Simulation summary

Formula  Space group  System  Method  Remark  Result
amorphous Ga-Zn mixed oxide with a molar Ga-to-Zn ratio of 2:1  -  O atom (neighbours Ga at 1.88 Å (which has 4 O), Ga at 1.89 Å (3 O), Ga at 1.92 Å (4 O); 3.13 Å from the defect) at an O vacancy (charge +1; the missing O was bonded to 3 Ga; nearest metals Ga at 1.8 Å, Ga at 1.8 Å, Ga at 2.6 Å, Ga at 3.5 Å and Ga at 3.5 Å)  HSE06 on r2SCAN geometries  not checked against measurements; a learned potential made the glass; this form is never the stable one in HSE06  isotropic ¹⁷O hyperfine constant a_iso -57.1 MHz; principal value of A(¹⁷O) with the smallest magnitude -45.2 MHz; intermediate-magnitude principal component of the oxygen-17 hyperfine interaction -45.8 MHz; ¹⁷O HFC tensor principal value of greatest magnitude -80.3 MHz
H interstitial in 1:1:4 (In:Ga:Zn) amorphous In-Ga-Zn oxide  -  156-atom cell, configuration 1  HISS + transition-state theory with r2SCAN prefactors  a learned potential made the glass; the activation energy is too high, to judge by measurements; the highest saddle's energy is only estimated  log₁₀ Dq (cm² s⁻¹), q = +1, at 100 °C -17.7; log₁₀ Dq (cm² s⁻¹), q = +1, at 200 °C -14.0; log₁₀ Dq (cm² s⁻¹), q = +1, at 300 °C -11.6; log₁₀ Dq (cm² s⁻¹), q = +1, at 400 °C -10.0
Y atom inserted into amorphous SiO2  -  net charge +1, mean of the cells  DD-PBE0 on r2SCAN geometries  the same calculation in r2SCAN missed its lab check; a learned potential made the glass; a lower path may be missing  barrier for 10 Å migration out of its deepest site 3.78 eV
a-InGaZnO4 (low density, 5.53 g/cc)  -  In atom (bonded to 6 O; 3.15 Å from the defect) at interstitial H (charge +1; as a hydroxyl; nearest metals Zn at 2.4 Å, Zn at 2.5 Å, Zn at 2.7 Å, In at 3.1 Å and Ga at 3.4 Å)  r2SCAN  not checked against measurements; a learned potential made the glass; includes a lasting rearrangement of the glass; without the cell's charged background, about 0.2 eV higher per unit of positive charge; with the core hole its sign may differ  ΔEB(In 1s, initial state) with respect to the pristine-film In average 0.12 eV; In 1s binding energy shift without final-state effects, relative to the same atom in the absence of the defect 0.13 eV
SiO2(101) (α-cristobalite, 4.9 single silanols/nm²)  -  band of the O-H stretch of weakly hydrogen-bonded OH bonded to Si (2 modes per cell) at the reacting site after the step O-H* + Si(nPr)Cl3 → O-Si(nPr)Cl2* + HCl, computational cell 1.6 nm² in area  r2SCAN+rVV10  such values missed their lab check in r2SCAN+rVV10; the product may have lower forms  intensity-weighted centroid of the harmonic frequencies 3743 cm⁻¹; harmonic vibrational frequency upon H-to-D isotopic substitution 2727 cm⁻¹
the gas-phase reaction GaF2 → GaF + F  -  -  PBE0-D3(BJ)  -  Ga-F internuclear distance to the outgoing ligand in the undissociated reactant 1.749 Å; total bond order to the leaving ligand (Wiberg-Mayer analysis) 0.77; k_rel (relaxed force constant) of the bond undergoing dissociation 382 N/m; Bader fragment charge of the leaving ligand before dissociation -0.70 e; ΔE_elec for dissociation into unrelaxed fragments 286 kJ mol⁻¹
tetragonal P42/nmc Hf0.5Zr0.5O2 with Si substituting 6.25% of the cations  -  polar-phase (001) in-plane lattice, ε∥ = +1%, this phase in its lowest-energy epitaxial orientation, single quasirandom Hf15Zr15Si2O64 supercell  r2SCAN+rVV10  the tetragonal cell is distorted, and is tetragonal only on average  mass density 7.841 g/cm3; effective phonon frequency of the polar modes 254 cm⁻¹
monoclinic hafnia  P2_1/c  oxygen-site selenium, O site surrounded by 3 Hf atoms averaging 2.08 Å away, m_tot(q = +1) = 1 μB, m_tot(q = 0) = 0 μB  DD-r2SCAN  it has rearranged away from the named sites; one charge is never the lowest (negative U); such values missed their lab check  reorganization energy in charge state +1, from the optimized geometry of charge state 0 1.04 eV; Huang–Rhys factor for lattice relaxation after the charge-state change 0 → +1, evaluated in charge state +1 33; effective vibrational energy ħΩ of the charge +1 state along the +1/0 configuration coordinate 26 meV; reorganization energy in charge state 0, from the optimized geometry of charge state +1 1.30 eV; Huang–Rhys factor for lattice relaxation after the charge-state change +1 → 0, evaluated in charge state 0 39; effective vibrational energy ħΩ of the charge 0 state along the +1/0 configuration coordinate 28 meV
GaEt3 adsorbed on Si0.5Ge0.5(100)-(2×1), with one Cl on each dimer atom  -  coverage 0.82 per nm², reacted: split into GaC4H10Cl (with Cl from the surface, on Cl) and C2H5 (on Ge), 1 Ga-C bond opened  rev-vdW-DF2//r2SCAN+rVV10  not checked against measurements; one random arrangement of the alloy; other products may be lower  energy of reactive adsorption from the gas phase, negative for exothermic adsorption -1.45 eV
amorphous In-Zn mixed oxide with a molar In-to-Zn ratio of 1:3  -  O atom (bonded to 1 In and 4 Zn; 3.32 Å from the defect) at an O vacancy holding one H (charge +1; as H on metal; the missing O was bonded to 1 In and 3 Zn; nearest metals Zn at 1.9 Å, Zn at 2.0 Å, In at 2.3 Å, Zn at 2.4 Å and Zn at 3.1 Å)  r2SCAN  not checked against measurements; a learned potential made the glass; without the cell's charged background, about 0.2 eV higher per unit of positive charge; with the core hole its sign may differ  ΔEB(O 1s, initial state) with respect to the pristine-film O average -0.48 eV; O 1s binding energy shift without final-state effects, relative to the same atom in the absence of the defect 0.01 eV
cubic BAs  F-43m  In on B's site  r2SCAN  -  nearest-neighbour In–As distance, charge state 0 2.38 Å; In off-site displacement, q = 0 0.05 Å
the reaction acac* + N2H4* → Hacac* + NH2NH* on Ru(10-15)  -  Hacac: acetylacetone (enol), acac: acetylacetonate  RPBE//rev-vdW-DF2  -  activation energy relative to the separately adsorbed reactants 0.47 eV
intermediate in the aqueous cleavage of the Si-O bond of Si(OCH2CH3)3-OCH2CH3 by acid hydrolysis with H3O⁺  -  3 further explicit waters, etchant at 1 mol/L, associative path; at this point: adduct  ωB97M-V/SMD//B3LYP-D4  -  Si(central)–O(leaving) Wiberg index 0.43; partial charge on the central Si from IAO population analysis 1.86 e; IAO atomic charge on the departing O atom -0.56 e
NH2/NH-terminated amorphous Si3N4 (4.3 NH2/nm², 4.3 NH/nm²)  -  reaction N-H* + SiH3Me → N-SiH2Me* + H2 (SiH3Me = methylsilane), cell footprint 1.16 nm², gas pressure set to 10 Pa  transition-state theory on r2SCAN+rVV10  not checked against measurements; its edge-sharing tetrahedra may be unusually reactive; one patch of a glass that a learned potential made; the slab has a lower form  log10 of the frequency factor for desorption of the gaseous product in s⁻¹ at 250 °C 12.6; decadic logarithm of the rate constant for release of the gaseous product from the surface in s⁻¹ at 250 °C 12.7
H-saturated Ge(100)-2×1 (two H per dimer, one on each Ge)  -  band of the rock of CH3 bonded to N (mixed with the antisymmetric N-C stretch of CH3 bonded to N; the 3rd highest in wavenumber of 3 such; one mode per cell) at the reacting site after the step Ge-H* + SiMe3(NMe2) → Ge-NMe2* + SiHMe3, computational cell 1.3 nm² in area  rev-vdW-DF2  not checked against measurements; the product may have lower forms  IR intensity per cell with the field normal to the surface 0.3 km/mol
Ni in place of one Si atom 0.3 Å below the Ni/Si-terminated NiSi(111) surface  -  b < a < c setting, Ni relaxes off-site  rev-vdW-DF2  this method missed its lab check on pure metals  E_sub (Ni replacing Si, vs. solid Si and FM solid Ni) 1.02 eV; E_segr from a like site at 4.9 Å depth to this site (negative if exothermic) -0.43 eV
TiO2 (rutile phase, 8-f.u. supercell, 5 Ti replaced with Zr)  -  one quasi-random cell, stress-free, space group Imm2  r2SCAN+rVV10  not checked against measurements  effective co-ordination number of zirconium 6; maximum deviation of zirconium from its ideal crystallographic position 0.05 Å; maximum deviation of oxygen from its ideal crystallographic position 0.15 Å
gas-phase reaction BH2(NMe2) → BH2 + NMe2  -  -  ωB97M-V//PBE0-D3(BJ)  not checked against measurements  BDE_298 559.2 kJ mol⁻¹; free energy change ΔG for the reaction at 298 K, 1 bar 504 kJ mol⁻¹; free energy change ΔG for the reaction at 500 K, 1 bar 467 kJ mol⁻¹; free energy change ΔG for the reaction at 700 K, 1 bar 431 kJ mol⁻¹
CH3CH(CH2)OH(a) → CH3CH(CH)OH(a) + H(a) on the Co(0001) facet  -  -  harmonic transition-state theory on rev-vdW-DF2  this method missed its lab check on barriers  200 °C forward rate constant, log10(k/s⁻¹) 9.9; 300 °C forward rate constant, log10(k/s⁻¹) 10.5; 400 °C forward rate constant, log10(k/s⁻¹) 10.9; log10 of the site-normalized backward rate constant in s⁻¹ at unit coverages, 300 °C 7.8
polar orthorhombic (Pca21) Hf0.5Zr0.5O2 with Gd on 6.25% of the cation sites, Ge on 3.12% of the cation sites and compensating vacancies on 1.56% of the O sites  -  stress-free, one quasi-random Zr15Hf14Gd2GeO63 cell, uniform polarization reversal with the polar and spacer layers swapping roles  r2SCAN+rVV10  this method missed its lab check; real films switch at far lower fields  intrinsic Ec from the steepest slope of the path (forward) 7.5 MV/cm; backward intrinsic coercive field (maximum-slope estimate from the switching path) 6.1 MV/cm
heavily Bi-doped Si3Ge (P-4m2) with 6.25% substitution on the Ge sublattice (7.5×10²⁰ cm⁻³)  -  non-SOC calculation, ordered alloy host at its undoped r2SCAN lattice constants, periodic neutral impurity array  r2SCAN  not checked against measurements  EV(doped) − EV(undoped) with the host cores aligned -0.028 eV; band-unfolding weight of the VBM state 99 %; projection of the VBM state onto Bi 2.7 %; CBM energy of the doped crystal relative to the pristine CBM, after alignment at the host cores -0.198 eV; unfolded weight at the conduction band edge Ec 88 %; Bi character of the CBM 8.0 %
anatase titanium dioxide  -  sodium interstitial  r2SCAN with HSE06 band edges + a hydrogenic model with r2SCAN's band mass  a lower state may be missing; the host's gap is unsure  (+1/0) CTL above the VBM 3.63 eV; (+1/0) CTL below the CBM 0.00 eV
Ga2O3 in the amorphous phase  -  O atom (bonded to 3 Ga; 3.70 Å from the defect) at an O vacancy holding two H (charge +2; as one H on metal and a hydroxyl; the missing O was bonded to 3 Ga; nearest metals Ga at 1.8 Å, Ga at 1.9 Å, Ga at 2.4 Å, Ga at 3.1 Å and Ga at 3.5 Å)  HSE06 on r2SCAN geometries  such values missed their lab check; a learned potential made the glass  ¹⁷O quadrupole coupling constant (C_Q) 5.12 MHz
amorphous Al2O3 with 7.2 OH per nm²  -  reaction EtOH → OEt* + H* (by O-H scission; EtOH = ethanol), 1.11 nm² cell  optB88-vdW//r2SCAN+rVV10  not checked against measurements; one patch of a glass that a learned potential made; the product is barely a minimum; the slab has a lower form  reaction energy from the separated reactants to the adsorbed products -0.63 eV
gas-phase addition of N2H4 to WOCl4 to form W(NH2NH)(OH)Cl4  -  -  PW6B95-D3(BJ)//ωB97X-D3(BJ)  not checked against measurements  enthalpy of the singlet transition state relative to the separated reactants at 298 K 36.0 kJ mol⁻¹
4H-SiC(0001) surface with each topmost Si atom terminated by one H atom  -  etch step (*C)3SiH + H(g) → (*C)2SiH2 + *C• (H• breaking the Si-C back bond, from the Si side), simulation box with 0.98 nm² in-plane area  r2SCAN+rVV10  on the hexagonally stacked one of this polytype's two terraces  dipole change Δμ per cell along the outward surface normal (adsorbed-product state minus starting surface) 0.02 e Å
the gas-phase reaction InH3(OH2) → InH3 + H2O  -  -  a collision-limit estimate on ωB97M-V//PBE0-D3(BJ)  not checked against measurements  log10 k∞ (s⁻¹), upper bound, 200 °C 10.5; log10 k∞ (s⁻¹), upper bound, 300 °C 11.3; log10 k∞ (s⁻¹), upper bound, 400 °C 11.8
diamond cubic Si  Fd-3m  interstitial Ti, charge +2, spin 1, about C3v symmetry, nucleus: Si with 4 Si at 2.36 to 2.47 Å and 1 Ti at 2.74 Å, 2.74 Å from the atom with the most spin, mean of 3 alike  HSE06  -  N↑ − N↓ in the atom's Voronoi cell 0.043 electrons; local s-channel spin population (PAW-sphere projection) -0.001 electrons; spin-up minus spin-down p occupation in the atom's PAW sphere 0.005 electrons; atomic d spin population ρd (PAW sphere) 0.003 electrons
bare WC(0001), ending in W  -  reaction MoCl5 → MoCl4* + Cl* at a full inhibitor layer of aniline (bound by aniline → C6H6N* + ½ H2; 3.4 per nm²), less one molecule per cell,, cell footprint 0.88 nm², gas pressure set to 10 Pa  transition-state theory on optB88-vdW//r2SCAN+rVV10  not checked against measurements; from a constrained structure, not a true saddle; the true top may be higher; with estimated vibrations  Arrhenius activation energy of the reaction from the adsorbed state at 400 °C 0.42 eV; log10 of the first-order rate constant for reaction of the adsorbed species, in s⁻¹, at 400 °C 10.1; log10(k_rev/s⁻¹) at 400 °C 12.0; log10(forward TOF / s⁻¹) at 400 °C, without the back reaction 4.1
clean Ir(111) surface  -  Si atom (in Br2Si; bonded to 2 Br, and to 2 Ir of the surface) of reacted SiBr4 (split into Br2Si (on Ir) and 2 × Br (on Ir)), 0.98 nm⁻² coverage  r2SCAN ΔSCF on r2SCAN+rVV10 geometries  not checked against measurements; other products may be lower  Si 2p3/2 CLS relative to Si coordinated to 4 Br in an isolated SiBr4 molecule, with the pre-adsorption surface work function added -3.84 eV; initial-state Si 2p3/2 CLS vs Si bonded to 4 Br in SiBr4(g), after adding Φ of the adsorbate-free surface -1.05 eV; screening contribution to the Si 2p3/2 binding energy shift with respect to Si bound to 4 Br in gaseous SiBr4, with the work function of the adsorbate-free surface added -2.79 eV
Cu monomer on bare RuO2(110)  -  -  RPBE  the same calculation in r2SCAN+rVV10 missed its lab check on barriers; the slab's magnetism may be an artefact  hopping diffusion barrier E_hop along the lowest-barrier direction 0.217 eV; hopping barrier in the direction with the second-lowest diffusion barrier 0.722 eV
CuAl2 (copper dialuminide)  I4/mcm  chlorine trapped by the aluminum vacancy  PBEsol on rescaled r2SCAN geometries  not checked against measurements  base-10 logarithm of the number of vacancies per host atom needed to bind half of the chlorine atoms at 100 °C -22.6; base-10 logarithm of the number of vacancies per host atom needed to bind half of the chlorine atoms at 400 °C -13.0; base-10 logarithm of the number of vacancies per host atom needed to bind half of the chlorine atoms at 800 °C -8.5